OH-terminated α-cristobalite SiO2(101) with 4.9 single Si-OH groups per nm², band of the bend of OH bonded to Hf and Si (mixed with the Si-O stretch of OH bonded to Si; bend of OH bonded to Si; the higher in wavenumber of 2 such; 2 modes per cell) at the reacting site before the step Hf-O-H* + GaMe3 → Hf-O-GaMe2* + CH4 (earlier: HfCl4 binds at O-H and loses Cl as HCl, then H2O replaces the grafted group's Cl with OH, releasing HCl (three times)), A_cell = 1.6 nm² / r2SCAN+rVV10 (remark: such values missed their lab check in r2SCAN+rVV10) / intensity-weighted mean harmonic frequency: 1004 1/cm